Simulation summary

## Y5InAl4 [#123]
DFT-PBEsol results
near-Fermi-level density of states (DOS, window half-width ≈ 0.2 eV): 0.351 states/eV per atom
arithmetic mean of the Voigt and Reuss shear moduli: 32.61 GPa
VRH Young's modulus: 84.30 GPa
elastic modulus C11: 84.02 GPa
elastic modulus C12: 58.51 GPa
elastic modulus C13: 61.49 GPa

## YZn2Ge2 (110) [#63], 7.8 Å thick
DFT-PBEsol results
near-Fermi-level density of states (DOS, window half-width ≈ 0.2 eV): 0.472 states/eV per atom

## Ti2InAl [P4/mmm]
DFT-PBEsol results
near-Fermi-level density of states (DOS, window half-width ≈ 0.2 eV): 0.846 states/eV per atom
average vF: 3.063 10⁵ m/s
arithmetic mean of the Voigt and Reuss shear moduli: 66.21 GPa
VRH Young's modulus: 166.4 GPa
elastic modulus C11: 213.5 GPa
elastic modulus C12: 57.75 GPa

## NbCr2Se6 [#12], nanosheet, 2-layer slab
DFT (r2SCAN) results
near-Fermi-level density of states (DOS, window half-width ≈ 0.2 eV): 0.356 states/eV per atom
electron spin polarization in an energy window around EF: 49.86 %
maximum atom-resolved spin moment: 2.841 Bohr magnetons

## Ti2V2Mn (110) [#139], 8.5 Å thick
DFT (r2SCAN) results
near-Fermi-level density of states (DOS, window half-width ≈ 0.2 eV): 1.378 states/eV per atom

## Sc2Zn [#139]
TM results
near-Fermi-level density of states (DOS, window half-width ≈ 0.2 eV): 1.265 states/eV per atom
average vF: 1.969 10⁵ m/s

## NbPt2Pd6 [#12]
HSE12s results
near-Fermi-level density of states (DOS, window half-width ≈ 0.2 eV): 0.527 states/eV per atom

## La2PtPd2 [#71]
mTASK results
near-Fermi-level density of states (DOS, window half-width ≈ 0.2 eV): 0.464 states/eV per atom

## YTaN2 (10-10) [#166], 3.7 Å thick
hybrid DFT (HSE06) results
remark: doubtful
near-Fermi-level density of states (DOS, window half-width ≈ 0.2 eV): 0.242 states/eV per atom

## Fe4Zn3 (001) [#139], 10.0 Å thick
BEEF-vdW results
near-Fermi-level density of states (DOS, window half-width ≈ 0.2 eV): 0.730 states/eV per atom
electron spin polarization in an energy window around EF: 6.44 %
maximum atom-resolved spin moment: 2.244 Bohr magnetons

## Ti2RhN [R-3m]
hybrid DFT (HSE06) results
near-Fermi-level density of states (DOS, window half-width ≈ 0.2 eV): 0.602 states/eV per atom
average vF: 3.930 10⁵ m/s

## La2Fe3 [P-3m1], (10-10) surface, 10.5 Å film
DFT-PBEsol results
near-Fermi-level density of states (DOS, window half-width ≈ 0.2 eV): 0.987 states/eV per atom
electron spin polarization in an energy window around EF: 13.91 %
maximum atom-resolved spin moment: 1.911 Bohr magnetons

## CaYPt2 (010) [#38], 9.6 Å thick
DFT (r2SCAN) results
near-Fermi-level density of states (DOS, window half-width ≈ 0.2 eV): 0.528 states/eV per atom

## Pd2AuCu3 [P4/mmm]
r²SCAN+rVV10 results
near-Fermi-level density of states (DOS, window half-width ≈ 0.2 eV): 0.256 states/eV per atom

## Ru2Ir2Co [R3m]
DFT-PBEsol results
near-Fermi-level density of states (DOS, window half-width ≈ 0.2 eV): 1.075 states/eV per atom
electron spin polarization in an energy window around EF: -10.36 %
arithmetic mean of the Voigt and Reuss shear moduli: 210.2 GPa
VRH Young's modulus: 519.9 GPa
elastic modulus C11: 659.0 GPa
elastic modulus C12: 196.4 GPa

## Zr3Al2 [P42/mnm], (100) surface, 15.2 Å film
DFT (r2SCAN) results
near-Fermi-level density of states (DOS, window half-width ≈ 0.2 eV): 1.085 states/eV per atom

## LaZr2Ir2 (100) [#139], 6.8 Å thick
BEEF-vdW results
near-Fermi-level density of states (DOS, window half-width ≈ 0.2 eV): 1.214 states/eV per atom

## Ta4NbW5 [#123]
hybrid DFT (HSE06) results
near-Fermi-level density of states (DOS, window half-width ≈ 0.2 eV): 0.622 states/eV per atom

## Ba2PtAuAl4, (010) thin film, around 8 Å in thickness, indices relative to the ordered structure's axes
GAM results
near-Fermi-level density of states (DOS, window half-width ≈ 0.2 eV): 0.516 states/eV per atom

## Ag3Te [P63/mmc]
DFT (r2SCAN) results
near-Fermi-level density of states (DOS, window half-width ≈ 0.2 eV): 0.149 states/eV per atom

## TiMo2Al (110) [#216], 6.6 Å thick
DFT (r2SCAN) results
near-Fermi-level density of states (DOS, window half-width ≈ 0.2 eV): 0.716 states/eV per atom

## SrIrCuZn (11-20) [#160], 8.6 Å thick
mBEEF results
near-Fermi-level density of states (DOS, window half-width ≈ 0.2 eV): 0.466 states/eV per atom

## TiWCu [P4/nmm], (100) surface, 4.7 Å film
r²SCAN+D3(BJ) results
near-Fermi-level density of states (DOS, window half-width ≈ 0.2 eV): 0.865 states/eV per atom

## LaAg2Al2 (100) [#139], 9.0 Å thick
DFT-PBEsol results
near-Fermi-level density of states (DOS, window half-width ≈ 0.2 eV): 0.734 states/eV per atom

## CeCu2Si2 [I4/mmm]
HISS results
remark: doubtful: the average over energy may be far from the value at the Fermi level itself, and can even change the other way
near-Fermi-level density of states (DOS, window half-width ≈ 0.2 eV): 0.617 states/eV per atom

## CaMgYZn, (110) thin film, thickness ~10 Å, Sc replacing the outermost Ca atoms
DFT-PBEsol results
remark: doubtful
near-Fermi-level density of states (DOS, window half-width ≈ 0.2 eV): 1.169 states/eV per atom

## Mg3ZnAl3Ge2 [P-62m]
r²SCAN+rVV10 results
near-Fermi-level density of states (DOS, window half-width ≈ 0.2 eV): 0.219 states/eV per atom

## oP10-chromium tetraboride
BEEF-vdW results
near-Fermi-level density of states (DOS, window half-width ≈ 0.2 eV): 0.087 states/eV per atom

## YSc2Ni3, (110) thin film, thickness ~9 Å, Ti replacing the outermost Sc atoms
hybrid DFT (HSE06) results
near-Fermi-level density of states (DOS, window half-width ≈ 0.2 eV): 0.585 states/eV per atom

## AuAg4, (10-11) film, about 10 Å thick ({733} on the underlying cubic axes), with In for the outermost Ag
OFR2 results
near-Fermi-level density of states (DOS, window half-width ≈ 0.2 eV): 0.328 states/eV per atom

## Ca3Ir2Ge4 [#12]
optB88-vdW results
near-Fermi-level density of states (DOS, window half-width ≈ 0.2 eV): 0.422 states/eV per atom

## Nb5Sn [#65]
r²SCAN+SOC results
near-Fermi-level density of states (DOS, window half-width ≈ 0.2 eV): 0.799 states/eV per atom